* gaseous SF6, name: sulfur hexafluoride: binary-encounter-Bethe (BEB) theory on G0W0 levels//ωB97X-D3(BJ) (remark: not checked against measurements) total electron-impact ionization cross section at 500 eV 5.82 Å², total electron-impact ionization cross section at 1000 eV 3.74 Å²
* gaseous CoMe(CO), name: carbonyl(methyl)cobalt: binary-encounter-Bethe (BEB) theory on Hartree-Fock orbitals with an ωB97M-V threshold (remark: not checked against measurements) total electron-impact ionization cross section at 500 eV 5.07 Å², total electron-impact ionization cross section at 1000 eV 3.22 Å²